Computed values

When Cs4AuIBrCl (P2/m) is calculated with rSCAN (remark: doubtful: it includes the strain energy of another functional's geometry), the energy of mixing from Cs4AuBr2Cl and Cs4AuI2Cl in the P2/m structure is -0.138 meV/atom.